Calculated properties

monoclinic Ru$_2$Si(0 0 1) slab (space group C2/m), 21.7 Å film | DFT-HSE06 | density of states within about 0.2 eV of the Fermi level 0.421 states/eV per atom
tetragonal NbCuAl(1 1 0) slab (space group I4mm), 4.1 Å film | DFT-HSE06 | density of states within about 0.2 eV of the Fermi level 0.501 states/eV per atom